First-principles data

Task: estimate the r2SCAN result for Y$_{4}$RhSe$_{2}$S (P2/m, monoclinic).
Answer: Y–Rh nearest-neighbor distance 2.73 angstrom, Y–S nearest-neighbor distance 2.80 angstrom and Y–Se nearest-neighbor distance 2.92 angstrom